First-principles data

Within r2SCAN+rVV10 with PBEsol's Born charges and ε∞, perovskite (SrHfO₃)_8 containing 4 substitutional Ca at Sr positions (one quasi-random cell, stress-free, space group Pm, pseudocubic axes a ≤ b ≤ c, single domain at 0 K and fixed strain) (remark: this method missed its lab check; the perovskite cell's tilts and polarity may come from its cation order) is found to have a mean static dielectric constant ε_0 of 27.7, a static dielectric tensor component ε_aa of 32.2, a total (electronic + ionic) dielectric constant along b of 27.1 and a static ε_r along c of 23.9.

C11b CuHf₂ (relaxed using the r2SCAN functional) was studied in r2SCAN + SOC, where its v_F (Fermi-surface average) equals 4.45 ×10⁵ m/s.

Within PBE0-D3(BJ), the gas-phase reaction GeF2 → GeF + F is found to have a bond dissociation enthalpy, ΔH_298 of 536.4 kJ mol⁻¹ and a ΔS_rxn at 298 K and 1 bar of 122 J/(mol K).

the reaction SiCl2* → SiCl* + Cl* on Ru(0001) was studied in non-spin-polarized r2SCAN+rVV10//rev-vdW-DF2 (remark: the same calculation in rev-vdW-DF2 missed its lab check; these minima needn't be the lowest), where its E_a,fwd (from the adjacent pre-TS minimum) equals 0.079 eV and its reverse activation barrier from the local minimum immediately after the transition state equals 0.871 eV.